DFT results

gaseous FeCp⁺, quintet, cation of: (cyclopentadienyl)iron
functional: ωB97X-D3(BJ)
shortest distance from the central iron atom to a ligand carbon atom: 2.148 Å
longest centre–ligand distance r_max(Fe–C): 2.229 Å

gaseous FeCpCl(CO), name: carbonylchloro(cyclopentadienyl)iron
functional: ωB97X-D3(BJ)
remark: a ground state's spin is unsure
shortest distance from the central iron atom to a ligand carbon atom: 1.837 Å
longest centre–ligand distance r_max(Fe–C): 2.196 Å
Fe–Cl separation: 2.184 Å
∠C–Fe–Cl: 94 °
C–Fe–Cp bond angle: 133 °
Cl–Fe–Cp bond angle: 133 °

gaseous Fe(dmbd)(CO)2⁺, doublet, cation of: dicarbonyl(2,3-dimethylbutadiene)iron
functional: ωB97X-D3(BJ)
remark: a ground state's spin is unsure
shortest distance from the central iron atom to a ligand carbon atom: 1.856 Å
longest centre–ligand distance r_max(Fe–C): 2.205 Å
C–Fe–C angle: 94 °
C-Fe-dmbd angle: 133 degrees

gaseous Fe(allyl)⁺, triplet, cation of: (allyl)iron
functional: ωB97X-D3(BJ)
remark: a ground state's spin is unsure
shortest distance from the central iron atom to a ligand carbon atom: 2.038 Å
longest centre–ligand distance r_max(Fe–C): 2.062 Å

gaseous FeCp(SiH3)(CO)2⁺, doublet, cation of: dicarbonyl(cyclopentadienyl)(silyl)iron
functional: ωB97X-D3(BJ)
shortest distance from the central iron atom to a ligand carbon atom: 1.843 Å
longest centre–ligand distance r_max(Fe–C): 2.121 Å
Fe–Si separation: 2.390 Å
C–Fe–C angle: 103 °
C–Fe–Cp bond angle: 128 °
min ∠C-Fe-Si: 79 °

gaseous Fe(CO)4(SMe2)⁻, doublet, in loosely held pieces, anion of: tetracarbonyl(dimethyl sulfide)iron
functional: ωB97X-D3(BJ)
d_min(Fe–C): 1.770 Å
Fe–S separation: 5.311 Å

gaseous Fe(C2H4)(CO)4⁺, doublet, cation of: tetracarbonyl(ethylene)iron
functional: ωB97X-D3(BJ)
shortest distance from the central iron atom to a ligand carbon atom: 1.881 Å
longest centre–ligand distance r_max(Fe–C): 2.333 Å
smallest carbon–iron–carbon angle: 90 °
max. bond angle C-Fe-C: 174 °
smallest C-Fe-C2H4 angle: 89 degrees
largest C-Fe-C2H4 angle: 158 degrees

gaseous FeCpH(CO)⁺, quartet, rearranged, cation of: carbonyl(cyclopentadienyl)hydridoiron
functional: ωB97X-D3(BJ)
d_min(Fe–C): 1.922 Å
d_min(Fe–H): 2.528 Å